First-principles data

Compound, System, Method, Remark, Area-normalised count of contacts from film oxygen to electrode strontium [per nm²], Smallest interatomic separation between film-side O and electrode-side Sr [Å], Average contact length d_avg from oxygen in the film to strontium in the electrode [Å], Area-normalised count of contacts from film titanium to electrode oxygen [per nm²], Smallest interatomic separation between film-side Ti and electrode-side O [Å], Average contact length d_avg from titanium in the film to oxygen in the electrode [Å]
tetragonal (P4mm) PbTiO₃(001) sandwiched between SrO-terminated SrRuO₃(001) electrodes under short-circuit conditions, "17 cation planes thick, ending in TiO2, at -3% biaxial strain, cubic perovskite SrRuO3 strained to fit the film, abrupt single-domain model, at the interface that the polarization points away from", r2SCAN+rVV10, not checked against measurements, 28.3, 2.53, 2.53, 7.1, 2.58, 2.58